Calculated properties

[r2SCAN+rVV10] amorphous Si61Y39 oxynitride with 20% N (remark: a learned potential made the glass; this method failed its lab check; its conductivities tend to be low): Allen-Feldman thermal conductivity at 300 K = 0.778 W/(m K), thermal diffusivity at 300 K = 0.376 mm²/s
[r2SCAN+rVV10] a-Y2O3–HfO2 (37 mol% Y2O3, 63 mol% HfO2) (remark: a learned potential made the glass): harmonic heat capacity (100 K) = 0.145 J/(g K), harmonic heat capacity (150 K) = 0.217 J/(g K), harmonic heat capacity (200 K) = 0.272 J/(g K), harmonic heat capacity (250 K) = 0.311 J/(g K), harmonic heat capacity (300 K) = 0.339 J/(g K), harmonic heat capacity (400 K) = 0.373 J/(g K)